Calculated properties

Crystal & System & Method & Result \\
\hline
gaseous GeCl4(CO) & - & PBE0-D3(BJ) & permanent electric dipole moment 0.29 D; E(HOMO) -9.61 eV; computed HOMO–LUMO gap 7.13 eV; zero-point vibrational correction 29.7 kJ mol⁻¹; standard molar entropy at 298 K 465 J/(mol K); strongest infrared absorption peak, harmonic wavenumber 455 cm-1 \\
an isolated pair of neutral N and Ga atoms & lowest electronic state found, positive if the Ga end is positive & scalar-relativistic r2SCAN & dipole moment at a separation of 0.9 Å 0.62 D; dipole moment at a separation of 1 Å 1.41 D; dipole moment at a separation of 1.1 Å 2.14 D; dipole moment at a separation of 1.2 Å 2.75 D; dipole moment at a separation of 1.3 Å 3.24 D; dipole moment at a separation of 1.4 Å 3.55 D \\
gaseous AlEt2 & - & PBE0-D3(BJ) & permanent electric dipole moment 0.56 D; E(HOMO) -4.94 eV; computed HOMO–LUMO gap 3.11 eV; zero-point vibrational correction 335.4 kJ mol⁻¹; standard molar entropy at 298 K 369 J/(mol K); strongest infrared absorption peak, harmonic wavenumber 3034 cm-1 \\
single gas-phase pair of neutral Zr and Nb atoms & lowest state found, a positive value means Nb is the positive end of the dipole & scalar-relativistic r2SCAN & dipole moment at a separation of 0.7 Å 0.00 D; dipole moment at a separation of 0.8 Å -0.11 D; dipole moment at a separation of 0.9 Å -0.06 D; dipole moment at a separation of 1 Å 0.01 D; dipole moment at a separation of 1.1 Å 0.06 D; dipole moment at a separation of 1.2 Å 0.08 D \\
gaseous Ir(iPr-fmd)3 & iPr-fmd: N,N'-diisopropylformamidinato & PBE0-D3(BJ) & permanent electric dipole moment 0.67 D; E(HOMO) -4.73 eV; computed HOMO–LUMO gap 4.53 eV; zero-point vibrational correction 1713.7 kJ mol⁻¹; standard molar entropy at 298 K 872 J/(mol K); strongest infrared absorption peak, harmonic wavenumber 1648 cm-1 \\
gaseous GeF4(NHMe2) & - & PBE0-D3(BJ) & permanent electric dipole moment 6.90 D; E(HOMO) -9.59 eV; computed HOMO–LUMO gap 8.72 eV; zero-point vibrational correction 280.1 kJ mol⁻¹; standard molar entropy at 298 K 413 J/(mol K); strongest infrared absorption peak, harmonic wavenumber 715 cm-1 \\
single gas-phase pair of neutral As and Zr atoms & lowest state found, a positive value means Zr is the positive end of the dipole & scalar-relativistic r2SCAN & dipole moment at a separation of 1.3 Å 1.65 D; dipole moment at a separation of 1.4 Å -0.75 D; dipole moment at a separation of 1.5 Å 0.22 D; dipole moment at a separation of 1.6 Å 1.02 D; dipole moment at a separation of 1.8 Å 3.21 D; dipole moment at a separation of 2 Å 4.31 D \\
gaseous Ti(MeCp)Cl3 & - & PBE0-D3(BJ) & permanent electric dipole moment 4.73 D; E(HOMO) -7.66 eV; computed HOMO–LUMO gap 4.90 eV; zero-point vibrational correction 308.2 kJ mol⁻¹; standard molar entropy at 298 K 448 J/(mol K); strongest infrared absorption peak, harmonic wavenumber 446 cm-1 \\